Simulation summary

- C8H7BrSe2 (P-1, No. 2): rVV10 formation energy 0.02 eV/atom
- SmSF (R-3m, No. 166): DFT-r2SCAN (remark: doubtful: it includes the strain energy of another functional's geometry) formation energy -2.90 eV/atom
- Nb4Ge3 (I4/mmm, No. 139): DFT-r2SCAN formation energy -0.31 eV/atom
- GeInGaTe4, 2D slab: PET-OMAD-S (machine-learned potential) formation energy -0.16 eV/atom